First-principles data

formula	space group	method	mean atomic volume [Å3/atom]
KLi2RbSe2	No. 99	PET-OMat-S+D3(BJ) (machine-learned potential)	24